Computed values

HSE06 + spin-orbit coupling gives the In₀.₁₈₇₅Al₀.₁₈₇₅Ga₀.₆₂₅As₀.₅Sb₀.₅/In₀.₅Al₀.₅As₀.₇₅Sb₀.₂₅ heterojunction, (001) orientation, at the in-plane lattice constant of In₀.₅Al₀.₅As₀.₇₅Sb₀.₂₅ an electron barrier from the first layer into the second of 0.00264 eV, a hole barrier from the first layer into the second of 0.299 eV, a theoretical first layer's gap of 0.787 eV and a theoretical second layer's gap of 1.09 eV.